Simulation summary

Compound  Case  Functional  Remark  Result
reaction Me-amd* → CH3NC(CH3)NCH2* + H* on Ru(10-15)  Me-amd: N,N'-dimethylacetamidinate  r²SCAN+rVV10//rev-vdW-DF2  the same calculation in rev-vdW-DF2 missed its lab check  ETS − EIS, with the adsorbed reactant as initial state 0.70 eV
gas-phase reaction Ti(nPr)(OMe)3 → TiH(OMe)3 + propene  -  PBE0-D3(BJ)  not checked against measurements  one-step activation enthalpy at 298 K 144.2 kJ/mol; ΔS‡ (298 K, 1 bar), one step -25 J/(mol K)